DFT results

[r2SCAN meta-GGA] BN in Fmm2, atomically thin sheet, 5-layer stack: CBM depth below vacuum = 1.19 eV; vs observed: BN (cubic, F-43m): electron affinity -0.3 eV
[HSE06@PBE] Bi2S3 in R-3m, atomically thin sheet, 3-layer stack: CBM depth below vacuum = 5.13 eV
[DFT-LDA] orthorhombic ZnSb, (100) facet, 9.4 Å slab: CBM depth below vacuum = 4.15 eV
[DFT-LDA] InS in R3m, sheet, 2 layers: CBM depth below vacuum = 5.10 eV
[r2SCAN+SOC] ordered Sc0.5In0.5N in P4/mmm, (110) facet, 9.2 Å slab: CBM depth below vacuum = 3.65 eV
[DFT-LDA] BaCl2, (001) thin film, ~9 Å thick, outermost Cl replaced by I: CBM depth below vacuum = 2.51 eV
[DFT (PBEsol)] ordered Cd0.25Zn0.75O in Cm, (010) facet, 5.0 Å slab: CBM depth below vacuum = 4.64 eV
[r2SCAN meta-GGA] Ga2AlBAs4 in P3m1, (11-20) facet, 3.8 Å slab: CBM depth below vacuum = 3.88 eV
[DFT (PBE)] CdSnPAs in R3m, (11-20) facet, 8.5 Å slab: CBM depth below vacuum = 4.48 eV
[optB88-vdW] monoclinic NaNiO2, (100) facet, 5.0 Å slab (remark: doubtful: the cells may differ in a second way, such as a distortion that only some of them made, so their differences needn't come from the stated change): CBM depth below vacuum = 6.29 eV
[PBE+D3(BJ)] ordered Ge0.5Si0.5O2 in Cmmm, (010) facet, 15.3 Å slab: CBM depth below vacuum = 5.47 eV
[r2SCAN meta-GGA] Ga2S3 in Imm2, (110) facet, 13.7 Å slab: CBM depth below vacuum = 3.90 eV
[DFT (PBE)] Cd2ZnTe3 in Imm2, (100) facet, 8.9 Å slab: CBM depth below vacuum = 3.65 eV
[DFT (PBEsol)] In2GaSb3 in Imm2, (010) facet, 13.5 Å slab: CBM depth below vacuum = 4.18 eV
[DFT-LDA] LiGaAsI in R3m, (11-20) facet, 12.4 Å slab: CBM depth below vacuum = 4.25 eV
[rSCAN] BSbO4 in I-4, (100) surface, 4.8 Å film: CBM depth below vacuum = 2.74 eV
[DFT-LDA] Mg2ZnO3 in P-3m1, (10-10) facet, 10.3 Å slab: CBM depth below vacuum = 4.16 eV
[DFT (PBEsol)] PtSeTe in P3m1, (11-20) facet, 3.9 Å slab: CBM depth below vacuum = 4.15 eV
[PBE+D3(BJ)] AlCl3 in C2/m, atomically thin sheet, 3-layer stack: CBM depth below vacuum = 2.56 eV
[DFT (PBEsol)] CdGeN2, (11-20) thin film, film thickness ~8 Å, plane indexed on the ordered lattice: CBM depth below vacuum = 4.94 eV
[r2SCAN meta-GGA] zinc-blende GaAs, (110) facet, 10.2 Å slab: CBM depth below vacuum = 4.10 eV; vs observed: electron affinity 4.07 eV (single crystal, (110) face, photoelectric threshold minus gap)
[HSE06 hybrid DFT] ordered Mg0.5Cd0.5Te in R3m, (11-20) facet, 4.6 Å slab: CBM depth below vacuum = 3.07 eV
[DFT (PBEsol)] rock-salt BaS in Fm-3m, (110) facet, 20.2 Å slab: CBM depth below vacuum = 2.27 eV; vs observed: BaS (cubic, Fm-3m): electron affinity 0.84 eV (800 K)
[SCAN] RbAuI3 in C2/m, (100) facet, 11.7 Å slab: CBM depth below vacuum = 4.34 eV
[DFT (PBE)] CrCl3, atomically thin sheet: CBM depth below vacuum = 4.64 eV
[DFT (PBEsol)] romarchite (SnO), atomically thin sheet, 4-layer stack: CBM depth below vacuum = 4.05 eV; vs observed: SnO (P4/nmm): electron affinity 3.8 eV (printed film about 4 nm thick, UPS)
[DFT (PBE)] AgInTe2 in I-42d, (110) surface, 6.8 Å film: CBM depth below vacuum = 4.10 eV
[PBE+D3(BJ)] Zn2NCl in R3m, atomically thin sheet, thickness 1 layer (remark: doubtful): CBM depth below vacuum = 3.57 eV
[DFT-LDA] α-cristobalite SiO2 in P41212, (001) facet, 10.6 Å slab: CBM depth below vacuum = 4.82 eV; vs observed: SiO2 (phase not stated): electron affinity 0.9 eV
[DFT (PBEsol)] HfGeO4 in I-4m2, (100) facet, 5.7 Å slab: CBM depth below vacuum = 3.83 eV
[rev-vdW-DF2] SnPbO2 in P4/nmm, sheet, 3 layers (remark: doubtful): CBM depth below vacuum = 2.65 eV
[DFT (PBE)] B4N2PAs in P3m1, (11-20) facet, 7.4 Å slab (remark: doubtful: the cells may differ in a second way, such as a distortion that only some of them made, so their differences needn't come from the stated change): CBM depth below vacuum = 3.96 eV